According to r²SCAN+SOC, tetragonal Cu4ZrTe4 [I-42m] has a hole effective mass (harmonic mean over directions) of 0.627 m₀.